Computed values

We ran HSE06 on BeCd2Te3 [P3m1] and found that its calculated smallest direct gap is 1.902 eV.
We ran HSE06 on Cd4S2SeTe [I-42m] and found that its calculated smallest direct gap is 1.571 eV.